Computed values

Calculations on As3La8NS3 in R-3m with r2SCAN meta-GGA yield a ρ of 5.657 g/cm³, an avg. NN distance r_NN of 2.849 Å, a unit-cell parameter a of 8.448 Å, a c of 20.61 Å and a mean bond length at the As site for 6-fold coordination of 3.007 Å.
With r2SCAN meta-GGA, we obtain for Ca2CuPd2 in Fdd2 an enthalpy of formation of -0.56 eV per atom.